DFT results

dissociation of adsorbed Al(CH3)Cl into adsorbed Al(CH3) and Cl on the Al/Ni-terminated NiAl(110) surface / optB88-vdW//rev-vdW-DF2 (remark: this method puts whole depositions too far uphill) / energy of reaction with all species adsorbed separately 0.45 eV
bare (0001) surface of α-Al2O3, surface O atom (bonded to 5 Al; 2.2 Å below the adsorbate-free surface's top heavy atom; one of 2 alike) beside reacted AlHMe2 (split into CH3Al (on O), H (on Al) and CH3 (on Al)), coverage 0.73 per nm² / PBEsol ΔSCF on r2SCAN+rVV10 geometries (remark: its lab check passed, but had no case like this; other products may be lower) / binding energy Eb of the oxygen 1s level with respect to the vacuum level of the surface without adsorbates (calibrated to one measured line) 535.84 eV / O 1s binding energy shift relative to the substrate peak 0.37 eV
Langmuir–Hinshelwood step cyclo[C(O)CH2CH2CHCHCH2CH2CH](a) + O(a) → cyclo[C(O)CH2CHCHCHCH2CH2CH](a) + OH(a) over Cu(111) / harmonic transition-state theory on RPBE//rev-vdW-DF2 / base-10 logarithm of the per-site forward rate constant in s⁻¹ at 200 °C and unit coverages 6.1 / base-10 logarithm of the per-site forward rate constant in s⁻¹ at 300 °C and unit coverages 7.2 / base-10 logarithm of the per-site forward rate constant in s⁻¹ at 400 °C and unit coverages 7.9 / log10 kb (s⁻¹ per site, unit coverages) at 300 °C 9.1
amorphous 4:2:3 indium-gallium-zinc oxide, O atom (bonded to 2 In and 1 Ga; 3.48 Å from the defect) at interstitial H (charge +1; as a hydroxyl; nearest metals Zn at 2.5 Å, In at 2.6 Å, In at 2.9 Å, In at 3.1 Å and Ga at 3.2 Å) / r2SCAN (remark: not checked against measurements; a learned potential made the glass; without the cell's charged background, about 0.2 eV higher per unit of positive charge; with the core hole its sign may differ) / O 1s XPS binding energy shift (initial-state approximation) referenced to the mean of all O sites in the defect-free film -0.05 eV / initial-state contribution to the O 1s binding energy shift, referenced to the same atom with no defect present 0.15 eV
clean W(110), reaction Hf(OtBu)4 → Hf(OtBu)3* + OtBu* (Hf(OtBu)4 = tetrakis(tert-butoxo)hafnium) at a full inhibitor layer of ethanol (bound by EtOH → C2H5O* + ½ H2; 6.7 per nm²), less one molecule per cell,, 1.48 nm² cell / rev-vdW-DF2//r2SCAN+rVV10 (remark: not checked against measurements; a product has no bond to the surface, and might desorb; includes a rearrangement of the surface; the inhibitors move aside, over an unknown barrier; the reference layer relaxed to a lower form) / reaction energy to the adsorbed products, relative to the separated reactants 0.99 eV
gas-phase dissociation nOctSH → CH3CH2CH2CH2CH2CH2CH2CHSH + H, parent molecule: 1-octanethiol / r2SCAN-D4//ωB97X-D3(BJ) (remark: not checked against measurements) / BDE at 0 K 3.72 eV
Σ3 (112)[1-10] symmetric tilt grain boundary in bcc Ta / r2SCAN / site-to-nucleus distance of the largest interstitial site 1.90 Å
gas-phase dissociative electron attachment e⁻ + TeH(OMe) → TeH + OCH3⁻ / r2SCAN-D4//ωB97X-D3(BJ) (remark: not checked against measurements) / thermochemical reaction threshold ΔE(0 K) 0.42 eV